Computed values

1. mercury indium sulfide HgIn2S4 (space group Fd-3m, no. 227): AMSET without the carriers' screening of phonons (r2SCAN's bands fitted to HSE06's, with spin-orbit coupling) fraction of electron scattering due to polar phonons in the pure crystal at 600 K 98 %, AMSET n-type PF_best/PF_worst at 600 K and the optimal doping for the best axis 1.0, n-type PF_max at 600 K (AMSET, best axis) 3.1 μW/(cm K²), n-type electrical conductivity from AMSET at a carrier density of 10¹⁹ cm⁻³ and T = 600 K 175 S/cm, electron mobility at n = 10¹⁹ cm⁻³ and 600 K (AMSET) 110 cm²/Vs
2. beta-Er2Si2O7: HSE06 hybrid DFT calculated density 5.95 g cm⁻³, E_hull (compound itself excluded from the hull) -22 meV per atom; vs experiment: density = 5.81 g/cm³ (type C (monoclinic), powder, X-ray density)
3. tungsten nitride W5N6 (space group P63/mcm, no. 193), (11-21) slab: r2SCAN meta-GGA surface energy γ 2.23 J/m2
4. Sb3SiSe6 (space group R3, no. 146): r2SCAN meta-GGA calculated density 4.42 g cm⁻³, E_hull (compound itself excluded from the hull) 163 meV per atom, crystal binding energy relative to isolated atoms 2.93 eV per atom